First-principles data

vdW-DF-C09 run on RhCo3Ni2 (P3m1), (11-20) surface, 6.3 Å film (remark: doubtful: it includes the strain energy of another functional's geometry) finished: surface energy = 3.2 J/m²
r2SCAN run on (001)-oriented BaMg2Au surface (Cmcm), t_film = 4.2 Å finished: surface energy = 0.7 J/m²
r2SCAN run on (110)-oriented TiNbVIr surface (F-43m), t_film = 10.9 Å finished: surface energy = 2.6 J/m²
HSE06 run on (10-10)-oriented β-Cr2N surface (P-31m), t_film = 4.1 Å (remark: doubtful: it includes the strain energy of another functional's geometry) finished: surface energy = 2.6 J/m²
r2SCAN run on (100)-oriented CsCu2Cl2I surface (P2_1/m), t_film = 21.2 Å finished: surface energy = 0.1 J/m²
r2SCAN run on (11-20)-oriented W2Al surface (P-3m1), t_film = 6.6 Å finished: surface energy = 2.7 J/m²
r2SCAN run on (11-20)-oriented Ti4SnN2O surface (P-6m2), t_film = 4.6 Å finished: surface energy = 1.9 J/m²
HSE06 run on (110)-oriented MgHfZrAg surface (P4mm), t_film = 6.7 Å (remark: doubtful: it includes the strain energy of another functional's geometry) finished: surface energy = 1.7 J/m²
HSE06 run on (10-10)-oriented In3PAs2 surface (P-3m1), t_film = 10.2 Å (remark: doubtful: it includes the strain energy of another functional's geometry) finished: surface energy = 0.7 J/m²
MACE-MPA-0 (machine-learned potential) run on (001)-oriented MgHf2O5 surface (Cmcm), t_film = 10.4 Å finished: surface energy = 1.6 J/m²
PBEsol run on (10-10)-oriented Hf3Rh2PdAl3 surface (P-62m), t_film = 18.5 Å finished: surface energy = 2.3 J/m²
r2SCAN run on Ba4AsBr5 (Immm), (100) surface, 9.7 Å film finished: surface energy = 0.4 J/m²
r2SCAN+D4 run on (11-20)-oriented Ba4SSe3 surface (R-3m), t_film = 4.6 Å finished: surface energy = 0.6 J/m²
PBEsol run on (100)-oriented ThPd2Ge2 surface (I4/mmm), t_film = 8.5 Å finished: surface energy = 1.6 J/m²
SOGGA run on (11-20)-oriented HfTi2C2 surface (R-3m), t_film = 6.3 Å (remark: doubtful: it includes the strain energy of another functional's geometry) finished: surface energy = 3.1 J/m²
r2SCAN run on (10-10)-oriented Y3MnAl3Si2 surface (P-62m), t_film = 17.7 Å (remark: not the ground state; doubtful: it includes the strain energy of another functional's geometry) finished: surface energy = 1.4 J/m²